Simulation summary

Compound & System & Method & Remark & Initial-state part of the Si 2p3/2 shift (relative to the substrate's own line) [eV] \\
\hline
unpassivated silicon (100) in the p(2×2) tilted-dimer structure & Si atom (bonded to F and 3 C) of intact adsorbed SiMe3F, coverage 0.85 per nm² & r2SCAN ΔSCF on r2SCAN+rVV10 geometries & its lab check passed, but had no case like this; at best metastable, as a reacted form is lower & 1.18 \\